formula	symmetry	functional	result
SrLaSe<sub>2</sub>F	No. 129	r²SCAN+rVV10	d<sub>NN</sub>(Sr–F) 2.50 Å; d<sub>NN</sub>(La–Se) 2.73 Å
HfNb<sub>2</sub>Re<sub>3</sub>	No. 123	DFT (r2SCAN)	d<sub>NN</sub>(Nb–Re) 2.74 Å; d<sub>NN</sub>(Hf–Re) 2.83 Å
RaBe<sub>2</sub>P<sub>2</sub>	No. 139	DFT (r2SCAN)	d<sub>NN</sub>(Be–P) 2.26 Å; d<sub>NN</sub>(Ra–P) 3.38 Å
La<sub>2</sub>Ga<sub>4</sub>Al<sub>3</sub>	No. 64	DFT (r2SCAN)	d<sub>NN</sub>(Ga–Al) 2.58 Å; d<sub>NN</sub>(La–Ga) 3.19 Å
Fe<sub>6</sub>IrGe	No. 123	DFT (r2SCAN)	Fe–Fe nearest-neighbor distance 2.53 Å; d<sub>NN</sub>(Fe–Ir) 2.53 Å; d<sub>NN</sub>(Fe–Ge) 2.54 Å
Zn<sub>3</sub>GaAlSe<sub>6</sub>	No. 146	DFT (r2SCAN)	d<sub>NN</sub>(Zn–Se) 2.37 Å; d<sub>NN</sub>(Al–Se) 2.41 Å; d<sub>NN</sub>(Ga–Se) 2.42 Å
GdY<sub>3</sub>Ni<sub>4</sub>	No. 6	DFT (r2SCAN)	Ni–Ni nearest-neighbor distance 2.48 Å; d<sub>NN</sub>(Gd–Ni) 2.86 Å; d<sub>NN</sub>(Y–Ni) 2.86 Å
Pb<sub>7</sub>Br<sub>2</sub>F<sub>12</sub>	No. 174	DFT (r2SCAN)	d<sub>NN</sub>(Pb–F) 2.41 Å; d<sub>NN</sub>(Pb–Br) 3.24 Å
Ba<sub>2</sub>BiOsO<sub>6</sub>	No. 148	DFT (r2SCAN)	d<sub>NN</sub>(Os–O) 1.97 Å; d<sub>NN</sub>(Bi–O) 2.31 Å; d<sub>NN</sub>(Ba–O) 2.77 Å
BaScAs	P4/nmm	r²SCAN+rVV10	d<sub>NN</sub>(Sc–As) 2.79 Å; d<sub>NN</sub>(Ba–As) 3.41 Å
LaCrGeO<sub>5</sub>	No. 55	r²SCAN+U	d<sub>NN</sub>(Ge–O) 1.78 Å; d<sub>NN</sub>(Cr–O) 1.97 Å; d<sub>NN</sub>(La–O) 2.37 Å
TmCoGa5	P4/mmm	DFT (r2SCAN)	d<sub>NN</sub>(Co–Ga) 2.44 Å; Ga–Ga nearest-neighbor distance 2.55 Å; d<sub>NN</sub>(Tm–Ga) 2.94 Å
V<sub>3</sub>Mo<sub>4</sub>	No. 148	DFT (r2SCAN)	d<sub>NN</sub>(V–Mo) 2.64 Å; Mo–Mo nearest-neighbor distance 2.66 Å
TlAuBr<sub>6</sub>	No. 2	r²SCAN+rVV10	d<sub>NN</sub>(Au–Br) 2.44 Å; d<sub>NN</sub>(Tl–Br) 2.52 Å
CdBe<sub>2</sub>F<sub>6</sub>	No. 15	DFT (r2SCAN)	d<sub>NN</sub>(Be–F) 1.52 Å; d<sub>NN</sub>(Cd–F) 2.14 Å
Mn<sub>6</sub>Co<sub>5</sub>Rh	No. 71	DFT (r2SCAN)	d<sub>NN</sub>(Mn–Co) 2.45 Å; d<sub>NN</sub>(Mn–Rh) 2.52 Å
Ca<sub>8</sub>AuAs<sub>5</sub>	No. 82	r²SCAN+rVV10	d<sub>NN</sub>(Ca–As) 2.90 Å; d<sub>NN</sub>(Ca–Au) 3.08 Å
C<sub>4</sub>H<sub>5</sub>N<sub>9</sub>Zn	No. 14	r²SCAN+rVV10	d<sub>NN</sub>(N–H) 1.02 Å; d<sub>NN</sub>(C–H) 1.09 Å; N–N nearest-neighbor distance 1.29 Å; d<sub>NN</sub>(C–N) 1.33 Å; d<sub>NN</sub>(Zn–N) 1.98 Å
K2HgZnBr6	R3	r²SCAN+rVV10	d<sub>NN</sub>(Zn–Br) 2.35 Å; d<sub>NN</sub>(Hg–Br) 2.57 Å; d<sub>NN</sub>(K–Br) 3.23 Å
CaPtGe	P21/c	DFT (r2SCAN)	d<sub>NN</sub>(Pt–Ge) 2.42 Å; d<sub>NN</sub>(Ca–Pt) 2.98 Å
Hf<sub>2</sub>Cr<sub>4</sub>Al<sub>3</sub>C<sub>3</sub>	No. 15	DFT (r2SCAN)	d<sub>NN</sub>(Cr–C) 1.98 Å; d<sub>NN</sub>(Hf–C) 2.27 Å; Al–Al nearest-neighbor distance 2.60 Å
Ca<sub>3</sub>Zn<sub>4</sub>Ge<sub>4</sub>	No. 71	DFT (r2SCAN)	d<sub>NN</sub>(Zn–Ge) 2.52 Å; d<sub>NN</sub>(Ca–Ge) 3.06 Å; d<sub>NN</sub>(Ca–Zn) 3.10 Å
BaMg2RhGa	P4/mmm	DFT (r2SCAN)	d<sub>NN</sub>(Rh–Ga) 2.43 Å; d<sub>NN</sub>(Mg–Rh) 2.53 Å; d<sub>NN</sub>(Ba–Mg) 3.51 Å
Rb<sub>4</sub>PbNp<sub>3</sub>O<sub>12</sub>	No. 229	r²SCAN+U	d<sub>NN</sub>(Np–O) 1.91 Å; d<sub>NN</sub>(Pb–O) 2.45 Å; d<sub>NN</sub>(Rb–O) 3.09 Å
Y<sub>8</sub>As<sub>3</sub>NSe<sub>4</sub>	No. 166	DFT (r2SCAN)	d<sub>NN</sub>(Y–N) 2.59 Å; d<sub>NN</sub>(Y–As) 2.80 Å; d<sub>NN</sub>(Y–Se) 2.89 Å
LaPd9Au3	C2/m	DFT (r2SCAN)	Pd–Pd nearest-neighbor distance 2.64 Å; d<sub>NN</sub>(Pd–Au) 2.68 Å; d<sub>NN</sub>(La–Pd) 3.21 Å
Rb<sub>2</sub>Pd(IO<sub>3</sub>)<sub>6</sub>	No. 148	DFT (r2SCAN)	d<sub>NN</sub>(I–O) 1.80 Å; d<sub>NN</sub>(Pd–O) 1.99 Å; d<sub>NN</sub>(Rb–O) 2.90 Å
Ba<sub>3</sub>Mn<sub>2</sub>MoO<sub>9</sub>	No. 164	r²SCAN+U	d<sub>NN</sub>(Mo–O) 1.93 Å; d<sub>NN</sub>(Mn–O) 1.97 Å; d<sub>NN</sub>(Ba–O) 2.81 Å
SrRhCuSi<sub>2</sub>	No. 119	DFT (r2SCAN)	d<sub>NN</sub>(Cu–Si) 2.41 Å; d<sub>NN</sub>(Rh–Si) 2.41 Å; d<sub>NN</sub>(Sr–Si) 3.23 Å
Mg3In2Sn6	P-1	DFT (r2SCAN)	d<sub>NN</sub>(Mg–Sn) 3.04 Å; Sn–Sn nearest-neighbor distance 3.13 Å; d<sub>NN</sub>(In–Sn) 3.24 Å
NiAlF5	Immm	r²SCAN+U	d<sub>NN</sub>(Al–F) 1.75 Å; d<sub>NN</sub>(Ni–F) 1.92 Å
Mg<sub>4</sub>GaSn<sub>2</sub>	No. 139	DFT (r2SCAN)	d<sub>NN</sub>(Mg–Ga) 3.00 Å; d<sub>NN</sub>(Mg–Sn) 3.00 Å